First-principles data

With DFT (PBE), we obtain for hcp elemental silver ((0001) biaxial strain, ε = -1.5%) a density of electronic states g(E) within roughly 0.2 eV on either side of the Fermi level of 0.287 states/eV per atom and a Fermi-surface average of v_F of 13.13 10⁵ m/s.
Calculations on Hg2Mg2TeSe3 (R3m, #160) with DFT (PBEsol) yield a mass density of 5.812 g/cm^3, an average nearest-neighbor distance of 2.620 Å, an a-axis length of 4.368 Å, a cell length c of 42.23 Å and an average of the 4 shortest interatomic distances from the Hg site of 2.684 Å.
With RPBE, we obtain for ordered Zn0.875Mg0.125 (P-6m2, #187) a density of electronic states g(E) within roughly 0.2 eV on either side of the Fermi level of 0.226 states/eV per atom.
With DFT (PBEsol), we obtain for Nb2CO (R-3m, #166) (-1% strain applied along the [1-100] axis) a cell volume per atom of 11 Å³ per atom.
Calculations on InCuAg2 (P3m1, #156) (external pressure of 4 GPa) with r2SCAN meta-GGA yield a density of electronic states g(E) within roughly 0.4 eV on either side of the Fermi level of 0.282 states/eV per atom.
Calculations on NiFeB2 (Amm2, #38) ((001) biaxial strain, ε = +2.4%) with DFT (PBE) yield a magnetic moment per atom of 0.3 μB/atom.
With DFT (PBEsol), we obtain for Ti2NbMoS8 (C2/m) (-0.5% biaxial strain in the (100) plane) a density of electronic states g(E) within roughly 0.4 eV on either side of the Fermi level of 0.478 states/eV per atom, an energy relative to the unstrained structure of 0.457 meV/atom and a direction-averaged in-plane stress σ_ip (positive for tension) of -0.569 GPa.
Calculations on Ga6Al2PAs7 (P3m1) with MACE-MPA-0 (machine-learned potential) yield an enthalpy of formation of -0.4 eV/atom.
With DFT (PBE), we obtain for Sn2In2Au (C2/c, #15) (under uniaxial strain of +3.6% in the [001] direction, other dimensions fixed) a density of electronic states g(E) within roughly 0.2 eV on either side of the Fermi level of 0.517 states/eV per atom and a uniaxial stress σ (positive in tension) of 2.101 GPa.
With PET-OMat-S (machine-learned potential), we obtain for ZrNiF6 (Fm-3m, #225) a bulk elastic modulus of 84 GPa.
Calculations on Cu4LaCe (F-43m, #216) with DFT (PBEsol) yield a magnetic moment per atom of 0.1 μB/atom.
With PBE+D4, we obtain for a sheet of ZnCaCl4 an ionization potential (IP) of 8.1 eV.
Calculations on ordered Ge0.5Si0.5O2 (Fmmm, #69) with DFT (PBEsol) yield an enthalpy of formation of -2.1 eV/atom.
With HSE06@PBE, we obtain for α-cristobalite SiO2 (P43212) a computed E_gap of 7.4 eV. Experiment gives SiO2 (phase not stated) a band gap of 8.6 eV (bulk).
Calculations on GeSi4C7 (P-6) (+2.25% shear strain between [11-20] and [1-100]) with PET-MAD-S 1.6+D3(BJ) (machine-learned potential) yield an energy relative to the unstrained structure of 3.999 meV/atom and a tangential stress of 4.090 GPa.
Calculations on CdPbPSb (R3m) with r2SCAN meta-GGA (remark: doubtful: it includes the strain energy of another functional's geometry) yield an enthalpy of formation of 0.1 eV/atom.
With DFT-LDA, we obtain for InZr2S3 (P-3m1, #164) a density of electronic states g(E) within roughly 0.2 eV on either side of the Fermi level of 0.479 states/eV per atom.
Calculations on W2NiCuAl4 (P4/mmm) (+0.8% biaxial strain in the (001) plane) with DFT (PBEsol) yield an ε_⊥ (normal to the (001) plane) of -1.018 %.
With DFT-LDA, we obtain for ordered WS0.5Se1.5 (P3m1, #156) a cell volume per atom of 19 Å³ per atom.
Calculations on NbTaCs2O6 (Pmm2, #25) with DFT (PBEsol) yield a bulk elastic modulus of 70 GPa.
With PET-OMat-S (machine-learned potential), we obtain for Al3PAs2 (Imm2) (-1% uniaxial strain along [010]) a cell volume per atom of 22 Å³ per atom.
Calculations on AuNaCl2 (Amm2, #38) (external pressure of 3 GPa) with DFT (PBEsol) yield a computed E_gap of 0.0 eV.
With DFT (PBE), we obtain for Cu3AgO2 (R-3m, #166) (remark: without LO-TO splitting) a highest optical phonon frequency at Γ of 601 cm⁻¹.
With revTPSS, we obtain for PdPt3Ge2Si2 (Pm, #6) (external pressure of 8 GPa) a computed E_gap of 0.0 eV.
Calculations on TiPbO2Te (I4mm, #107) with HSE03 yield a computed E_gap of 0.0 eV.
Calculations on MoSSe (P-3m1, #164) (+1.5% strain applied along the [0001] axis) with DFT-LDA yield a cell volume per atom of 18 Å³ per atom.
With DFT (PBEsol), we obtain for Sn8Cu3Au5 (P2/m, #10) (+2% strain applied along the [001] axis) a density of electronic states g(E) within roughly 0.4 eV on either side of the Fermi level of 0.354 states/eV per atom, an energy relative to the unstrained structure of 3.366 meV/atom and a uniaxial stress σ (positive in tension) of 2.537 GPa.
With DFT (PBEsol), we obtain for rutile-type zirconium dioxide ((001)-plane biaxial strain: +3.6%, cell clamped out of plane) a minimum optical phonon frequency ω_min at the Γ point (imaginary modes negative) of 110.6 cm⁻¹.
With LDA (VWN), we obtain for 1T'-tantalum ditelluride (C2/m, #12) a density of electronic states g(E) within roughly 0.2 eV on either side of the Fermi level of 0.363 states/eV per atom.
With rVV10, we obtain for Sn2AsBr (Amm2, #38) (external pressure of 1.5 GPa) (remark: doubtful) a density of electronic states g(E) within roughly 0.2 eV on either side of the Fermi level of 0.142 states/eV per atom.
With rVV10, we obtain for rock-salt boron nitride a computed E_gap of 1.0 eV. When BN (hexagonal, P63/mmc) is measured, the band gap is 5.9 eV (direct).
With PBE0, we obtain for WPbO5 (Pm, #6) a computed lowest direct band-gap energy E_dir of 3.587 eV.